InGaZnO4 (R3m) with Pb on 11.1% of the In sites (1.4×10²¹ cm⁻³), crystal with Ga and Zn in separate layers, periodic array of neutral dopants, at the undoped r2SCAN lattice, no spin-orbit coupling / TASK on r2SCAN geometries (remark: not checked against measurements) / theoretical mean energy of the majority-spin Pb s level in the gap above the valence band edge: 1.51 eV / theoretical bottom of the majority-spin lead s level in the gap above the valence band edge: 1.26 eV / theoretical upper band edge of the in-gap Pb s level (majority spin) above the VB edge: 1.57 eV / occupation of the majority-spin Pb s level in the band gap: 100 % / fraction on the lead atom of the majority-spin Pb s level in the gap: 36 %